Computed values

Experimentally, Ge3N4 (phase not stated) has a formation enthalpy of -65.3 kJ/mol (298 K). At the PBEsol level, trigermanium tetranitride (Ge3N4) (No. 220) (remark: doubtful: it includes the strain energy of another functional's geometry) shows an energy of formation of -0.1 eV/atom. At the r2SCAN+rVV10 level, Sn6S3SeTe2 (C2/m) (remark: doubtful: it includes the strain energy of another functional's geometry) shows an energy of formation of -0.4 eV/atom. At the SCAN level, LaYTe3 (No. 156) (remark: doubtful: it includes the strain energy of another functional's geometry) shows an energy of formation of -1.5 eV/atom. According to rVV10, Si4C3Ge (R3m) has an energy of formation of 0.0 eV/atom. According to r2SCAN, SnGe2C (P-6m2) has an energy of formation of 0.5 eV/atom. According to PBE+U, LiPtCoF6 (Cc) has an energy of formation of -2.1 eV/atom. At the LDA level, WMoS2Te2 (No. 187) shows an energy of formation of -0.5 eV/atom. According to SCAN, TaMoS2Se2 (No. 156) (remark: doubtful: it includes the strain energy of another functional's geometry) has an energy of formation of -0.9 eV/atom. At the vdW-DF level, WNbCN (No. 160) shows an energy of formation of -0.5 eV/atom. According to RPBE, Ga4SnO8 (No. 12) (remark: doubtful: it includes the strain energy of another functional's geometry) has an energy of formation of -1.6 eV/atom. At the SCAN level, Fe4BiP (No. 99) (remark: doubtful: it includes the strain energy of another functional's geometry) shows an energy of formation of 0.2 eV/atom. According to PBEsol, Ba2CaNb3O9 (Cmmm) has an energy of formation of -2.9 eV/atom.